Computed values

Compound; Symmetry; Case; Method; Result
cesium thorium iridium germanide CsThIr4Ge4; P4mm; -; DFT-r2SCAN; compression modulus 58 GPa
sodium scandium hafnium sulfide NaScHf2S6; C2/m; -; DFT-r2SCAN; V/N 24.0 Å^3/atom
calcium zinc aluminum telluride Ca3Zn3Al9Te20; R3; -; DFT-r2SCAN; net magnetization 0.00 μB per atom
W3B2S9; P-62m; -; HSE06+D3; heat of formation -0.71 eV/atom
aluminum ruthenium oxide Al3RuO6; R-3; -; DFT-r2SCAN; compression modulus 255 GPa
HgMo2Te4; P-6m2; -; DFT-HSE06; "computed E_g^dir 1.25 eV; computed band gap with SOC 0.97 eV"
Ag2InBSe4; I-4; -; DFT-r2SCAN; net magnetization 0.00 μB per atom
In2Zr6P3Se6; P63/m; -; DFT-r2SCAN; net magnetization 0.00 μB per atom
TiF4; P1; -; r²SCAN+U+rVV10; compression modulus 18 GPa
VTeO4Cl; P2_1; -; r²SCAN+D4; net magnetization 0.00 μB per atom
double perovskite Ba2ZnWO6; -; -; DFT-HSE06; "computed E_g^dir 4.56 eV; computed band gap with SOC 4.46 eV"
strontium ytterbium oxide Sr3YbO4; Pm-3m; -; DFT-r2SCAN; heat of formation -2.97 eV/atom
Ta10Te5Se13; Cm; -; r²SCAN+rVV10; V/N 22.1 Å^3/atom
rubidium cobalt selenide Rb3CoSe3; Cmce; -; r²SCAN+rVV10; "modulus of elasticity in shear 7 GPa; Young's modulus E 18 GPa"
Y-Ir-Pb compound Y3Ir4Pb2; I4/mmm; -; DFT-r2SCAN; compression modulus 72 GPa
Ti2Se3S; R-3m; -; DFT-r2SCAN; compression modulus 49 GPa
Sm-Ir-In compound SmIrIn; P6_3mc; -; DFT-r2SCAN; "mass density 11.51 g/cm3; energy relative to competing phases 159 meV/atom; D(E_F) 0.68 per eV per atom"
sodium tantalum oxide Na3TaO4; Pmn2_1; -; DFT-r2SCAN; "mass density 4.17 g/cm3; energy relative to competing phases 72 meV/atom; cohesive energy (E_coh) 5.26 eV/atom"
tin niobium oxide Sn2Nb2O7; C2/c; -; r²SCAN+rVV10; "mass density 5.84 g/cm3; cohesive energy (E_coh) 6.08 eV/atom"
lutetium indium oxide LuIn3O6; P-3; -; DFT-r2SCAN; net magnetization 0.00 μB per atom
rhodium indium antimonide RhIn31Sb32; Cm; -; r²SCAN+rVV10; computed VBM–CBM gap 0.00 eV
Ba4Hf3O9F2; P4/nmm; -; r²SCAN+rVV10; "electron density-of-states effective mass 2.84 m_e; density of states effective mass of holes m_dh 2.19 m_e; closest approach in energy of the next band to the lowest conduction band in the vicinity of the CBM 0.02 eV; minimum directional electron effective mass 1.35 m_e; absolute CBM offset between spin channels 0.00 eV; energy separation to the next conduction band at the CBM 0.12 eV"
LaAlN2; I-42d; -; r²SCAN+rVV10; V/N 14.0 Å^3/atom
Cu3SbSe4; I-42m; neutral V_Sb; r²SCAN+rVV10; net moment change per monovacancy (ΔM_vac) 0.00 μB